{"compound": "La2IrPt3Ga4", "space_group": "P-4m2", "system": "neutral H interstitial, 30-atom cell, from the pure elements", "method": "HSE06 hybrid DFT", "remark": "doubtful: it includes the strain energy of another functional's geometry", "formation energy [eV]": -0.05}
{"compound": "Sc6Ru5Co", "space_group": "Immm", "system": "(001) surface, 13.4 Å film", "method": "HSE06 hybrid DFT", "work function [eV]": 4.10}
{"compound": "GePt5Sc2", "space_group": "Pbam", "system": "Zr(Sc), 1-in-8 replacement", "method": "DFT (PBEsol)", "density of states within about 0.4 eV of the Fermi level [states/eV per atom]": 0.556}
{"compound": "BaAu3Si", "space_group": "P4/nmm", "method": "r²SCAN+D3(BJ)", "density of states within about 0.4 eV of the Fermi level [states/eV per atom]": 0.405}
{"compound": "(0001)-oriented As3Bi surface", "space_group": "R-3m", "system": "thickness t = 3.7 Å", "method": "r2SCAN meta-GGA", "ionization potential [eV]": 5.40}
{"compound": "SeSi", "space_group": "Cmc21", "system": "freestanding sheet, 2-layer", "method": "rVV10", "electron affinity [eV]": 4.22}
{"compound": "CCrGaTa", "space_group": "P-6m2", "system": "Ga(Cr)^{×}, supercell size: 32 atoms, reference: pure elements", "method": "DFT (PBEsol)", "formation energy [eV]": 1.97}
{"compound": "Mg4NbO9Ta", "space_group": "P3c1", "method": "DFT (PBEsol)", "volume [Å³/atom]": 10.7}
{"compound": "(11-20)-oriented Au6Ba2PdSi surface", "space_group": "R-3m", "system": "thickness t = 9.9 Å", "method": "DFT (PBEsol)", "surface energy [J/m2]": 0.73}
{"compound": "(10-11)-oriented C8La surface", "space_group": "P6/mmm", "system": "thickness t = 6.3 Å", "method": "DFT (PBEsol)", "calculated band gap [eV]": 0.00}
{"compound": "Se4TeZr", "space_group": "P2/m", "method": "r2SCAN meta-GGA", "remark": "doubtful: it includes the strain energy of another functional's geometry", "formation energy [eV/atom]": -0.77}
{"compound": "FeNiTi4", "space_group": "Cmmm", "method": "EAM (force field)", "shear modulus (Hill average) [GPa]": 37.53, "Young's modulus (Hill average) [GPa]": 102.2, "Poisson's ratio (Hill average)": 0.361, "longitudinal speed of sound in a polycrystal [km/s]": 5.578, "transverse speed of sound in a polycrystal [km/s]": 2.599, "elastic Debye temperature [K]": 351.4}